Calculations on the etch step (*Si)(*SiH)2Si(CH3) + H2O(g) → (*Si)(*SiH)Si(CH3)(OH) + *SiH2 (H2O breaking the Si-Si chain bond) on slab of Si(110) whose top-layer atoms are each capped with one H (simulation cell of 1.25 nm²) with transition-state theory on HSE06-D3(BJ)//r2SCAN+rVV10 (remark: r2SCAN+rVV10 missed its lab check on barriers) yield a log10(r/s⁻¹) for barrier crossing per vacant site from the gas at 1 Torr and 25 °C of -39.4, a log10(r/s⁻¹) for barrier crossing per vacant site from the gas at 1 Torr and 250 °C of -21.7, a log10(r/s⁻¹) for barrier crossing per vacant site from the gas at 1 Torr and 600 °C of -12.1, a log10 of the rate constant in s⁻¹ for reaction from the adsorbed state at 25 °C of -33.5 and a log10 of the rate constant in s⁻¹ for reaction from the adsorbed state at 250 °C of -15.0.
With transition-state theory on RPBE//r2SCAN+rVV10, we obtain for the etch step (*Ge)GeH2F + H2O(g) → *GeH + GeH2F(OH)(g) (H2O breaking the last Ge-Ge back bond) on slab of Ge(111) whose top-layer atoms are each capped with one H (simulation cell of 1.25 nm²) (remark: r2SCAN+rVV10 missed its lab check on barriers) a log10(r/s⁻¹) for barrier crossing per vacant site from the gas at 1 Torr and 25 °C of -22.6, a log10(r/s⁻¹) for barrier crossing per vacant site from the gas at 1 Torr and 250 °C of -12.0 and a log10(r/s⁻¹) for barrier crossing per vacant site from the gas at 1 Torr and 600 °C of -6.2.
Calculations on the etch step (*C)3Si• + SF4(g) → (*C)3SiF + SF3(g) (the dangling bond taking F from SF4) on 4H-SiC(0001), with one H on each top Si atom (0.98 nm² cell) with transition-state theory on HSE06-D3(BJ)//r2SCAN+rVV10 with a CCSD(T) cluster correction (remark: this method missed its lab check on barriers; on the hexagonally stacked one of this polytype's two terraces; semilocal DFT tends to lower or remove radicals' barriers) yield a log10(r/s⁻¹) for barrier crossing per vacant site from the gas at 1 Torr and 25 °C of -8.5, a log10(r/s⁻¹) for barrier crossing per vacant site from the gas at 1 Torr and 250 °C of -3.8, a log10(r/s⁻¹) for barrier crossing per vacant site from the gas at 1 Torr and 600 °C of -1.0, a log10 of the rate constant in s⁻¹ for reaction from the adsorbed state at 25 °C of 0.0 and a log10 of the rate constant in s⁻¹ for reaction from the adsorbed state at 250 °C of 5.6.
With transition-state theory on rev-vdW-DF2//r2SCAN+rVV10, we obtain for the reaction Si2H6(g) → SiH3* + SiH3* (dissociative adsorption; SiH3 goes to the Ga atom and SiH3 to the As atom) at a threefold atom at the trench's edge and the dimer atom that it bears (bare Ga and bare As) on clean GaAs(001)-(2×4)β2 (A = 2.55 nm² per surface cell) (remark: r2SCAN+rVV10 missed its lab check on barriers) a log10(rate/s⁻¹) per free site from the gas at 1 Torr, 400 °C of -5.4, a log10(rate/s⁻¹) per free site from the gas at 1 Torr, 550 °C of -4.0, a log10(rate/s⁻¹) per free site from the gas at 1 Torr, 700 °C of -3.0, a log10 of the rate constant in s⁻¹ from the adsorbed state at 400 °C of 1.8, a log10 of the rate constant in s⁻¹ from the adsorbed state at 550 °C of 3.7 and a log10 of the rate constant in s⁻¹ from the adsorbed state at 700 °C of 5.1.
With transition-state theory on r2SCAN+rVV10, we obtain for the etch step (*O)3SiF + PF5(g) → (*O)2SiF2 + *OPF4 (PF5 breaking the Si-O back bond) on amorphous SiO2 with 4.1 OH per nm² (at the Si that starts bonded to F at 1.58, O at 1.60, O at 1.61 and O at 1.63 Å, whose 1.60 Å bond breaks, 1.45 nm² cell) (remark: this method missed its lab check on barriers; one patch of a glass that a learned potential made; one site of one small amorphous model; the reference surface relaxed to a lower form; the surface is metastable, as it has a lower form) a log10(r/s⁻¹) for barrier crossing per vacant site from the gas at 1 Torr and 25 °C of -13.9, a log10(r/s⁻¹) for barrier crossing per vacant site from the gas at 1 Torr and 250 °C of -8.1, a log10(r/s⁻¹) for barrier crossing per vacant site from the gas at 1 Torr and 600 °C of -4.8, a log10 of the rate constant in s⁻¹ for reaction from the adsorbed state at 25 °C of -9.9, a log10 of the rate constant in s⁻¹ for reaction from the adsorbed state at 250 °C of -1.2 and a log10 of the rate constant in s⁻¹ for reaction from the adsorbed state at 600 °C of 3.4.
With transition-state theory on HSE06-D3(BJ)//r2SCAN+rVV10 with a CCSD(T) cluster correction, we obtain for the etch step (*C)3CH + H2O(g) → (*C)2CH(OH) + *CH (H2O breaking the C-C back bond) on diamond(111), with one H on each top C atom (0.88 nm² cell) (remark: r2SCAN+rVV10 missed its lab check on barriers) a log10(r/s⁻¹) for barrier crossing per vacant site from the gas at 1 Torr and 25 °C of -110.3, a log10(r/s⁻¹) for barrier crossing per vacant site from the gas at 1 Torr and 250 °C of -61.7, a log10(r/s⁻¹) for barrier crossing per vacant site from the gas at 1 Torr and 600 °C of -35.7 and a log10 of the rate constant in s⁻¹ for reaction from the adsorbed state at 25 °C of -104.6.
Calculations on the reaction MeOH → OMe* + H* (dissociative adsorption) on clean InAs(110) (A = 1.57 nm² per surface cell) with transition-state theory on ωB97M-V//r2SCAN+rVV10 (remark: r2SCAN+rVV10 missed its lab check on barriers) yield a log10(rate/s⁻¹) per free site from the gas at 1 Torr, 200 °C of -5.9, a log10(rate/s⁻¹) per free site from the gas at 1 Torr, 300 °C of -4.5, a log10(rate/s⁻¹) per free site from the gas at 1 Torr, 400 °C of -3.5, a log10 of the rate constant in s⁻¹ from the adsorbed state at 100 °C of -8.8, a log10 of the rate constant in s⁻¹ from the adsorbed state at 200 °C of -4.4 and a log10 of the rate constant in s⁻¹ from the adsorbed state at 300 °C of -1.4.
With transition-state theory on HSE06-D3(BJ)//r2SCAN+rVV10 with a ωB97M-V cluster correction, we obtain for the etch step (*N)Si(OH)3 + H2O(g) → *NH + Si(OH)4(g) (H2O breaking the last Si-N back bond; once the site has reacted with 2 H2O) on β-Si3N4(0001) with surface group densities of 6.0 nm⁻² for OH and 6.0 nm⁻² for NH (simulation cell of 1.50 nm²) (remark: r2SCAN+rVV10 missed its lab check on barriers; the reference surface relaxed to a lower form; the surface is metastable, as it has a lower form) a log10(r/s⁻¹) for barrier crossing per vacant site from the gas at 1 Torr and 25 °C of -22.0, a log10(r/s⁻¹) for barrier crossing per vacant site from the gas at 1 Torr and 250 °C of -12.0, a log10(r/s⁻¹) for barrier crossing per vacant site from the gas at 1 Torr and 600 °C of -6.5, a log10 of the rate constant in s⁻¹ for reaction from the adsorbed state at 25 °C of -20.4, a log10 of the rate constant in s⁻¹ for reaction from the adsorbed state at 250 °C of -6.4 and a log10 of the rate constant in s⁻¹ for reaction from the adsorbed state at 600 °C of 1.1.